Simulation summary

| Compound | Space group | Method | Net moment [μB/atom] | experiment |
|---|---|---|---|---|
| KMgSb | P4/nmm, #129 | r2SCANh | 0.00 | - |
| K3YIr2O9 | P-3m1 | DFT-r2SCAN | 0.00 | - |
| antiperovskite Mn₃SnN | Pm3̄m, #221 | DFT-r2SCAN | 0.00 | saturation moment per atom 0.396 μB (perovskite, ferromagnetic, per Mn atom) |
| IrO₂F₂ | P2₁/c, #14 | r2SCAN+rVV10 | 0.00 | - |
| WFeC | Pnma | DFT-r2SCAN | 0.00 | - |
| LiPdH3 | Pm-3m | DFT-r2SCAN | 0.00 | - |
| strontium molybdate(IV) (SrMoO₃) | Pm3̄m, #221 | DFT-PBE | 0.00 | - |
| Zr₂AgB₂ | P6₃/mmc, #194 | DFT-r2SCAN | 0.12 | - |